Calculated properties

| Crystal | Symmetry | Case | Method | Remark | Result |
|---|---|---|---|---|---|
| Mg2B3 | C2/m | - | MACE-MPA-0 (machine-learned potential) | - | highest Γ-point phonon frequency of the simulation cell 1199 cm^-1 |
| VCrPt4 | Pmmm | - | MACE-MPA-0 (machine-learned potential) | - | highest Γ-point phonon frequency of the simulation cell 223.1 cm^-1 |
| MgCd2HgSSe3 | Pm | - | HSE06 hybrid DFT | - | highest Γ-point phonon frequency of the simulation cell 310.3 cm^-1; mixing energy relative to Cd3HgSSe3 and Mg3HgSSe3 in the Amm2 structure 0.904 meV per atom |
| PbB2SO2F2 | Cm | - | r²SCAN+rVV10 | - | highest Γ-point phonon frequency of the simulation cell 1053 cm^-1 |
| Rb4SeSO6 | P3m1 | - | r²SCAN+D3(BJ) | - | highest Γ-point phonon frequency of the simulation cell 960.1 cm^-1 |
| ZnSiP2 | P-4m2 | - | HSE06 hybrid DFT | - | highest Γ-point phonon frequency of the simulation cell 520.6 cm^-1 |
| YLu3Sb2Te2 | Cm | - | PET-OMAD-S (machine-learned potential) | doubtful: this method may have relaxed the cell to another structure than the given one | highest Γ-point phonon frequency of the simulation cell 166.4 cm^-1 |
| VNi5 | Cmmm | - | PET-OMat-S (machine-learned potential) | - | highest Γ-point phonon frequency of the simulation cell 292.9 cm^-1 |
| MnNi | Pmmn | - | MACE-MPA-0 (machine-learned potential) | - | highest Γ-point phonon frequency of the simulation cell 232.9 cm^-1 |
| Ca4Sn2SeS7 | Pm | - | HSE06 hybrid DFT | - | highest Γ-point phonon frequency of the simulation cell 336.6 cm^-1; mixing energy relative to Ca2SnS4 and Ca2SnSe4 in the Pbam structure -4.197 meV per atom |
| NaLiClBr | Pmm2 | - | HSE06 hybrid DFT | - | highest Γ-point phonon frequency of the simulation cell 317.4 cm^-1; mixing energy relative to Li2ClBr and Na2ClBr in the P-4m2 structure 11.53 meV per atom |
| Ca2VO3 | Immm | uniaxially strained by +0.8% along [010] | HSE06 hybrid DFT | - | highest Γ-point phonon frequency of the simulation cell 510.3 cm^-1; largest on-site spin moment 2.410 μ_B; E_strain 0.599 meV per atom; uniaxial stress (+ tensile, − compressive) 1.919 GPa |